Calculated properties

[r2SCAN] TiN [P63/mmc], no spin: enthalpy of formation = -1.91 eV atom⁻¹ [experimental value: TiN (face-centred cubic, Fm-3m): formation enthalpy = -80.5 kcal/mol]